Computed values

zincblende boron nitride, interstitial Al atom, charge +1, no free-carrier scattering, 1e20 defects/cm³
functional: HSE06 (partly with r2SCAN force constants) + T-matrix and Boltzmann transport
remark: the same calculation in r2SCAN missed its lab check on dopants that give free carriers; the defect's scattering is probably a little low; from a small supercell, whose images affect the defect strongly
k$_L$ (T = 200 K): 350 W/m·K
k$_L$ (T = 400 K): 216 W/m·K
k$_L$ (T = 600 K): 197 W/m·K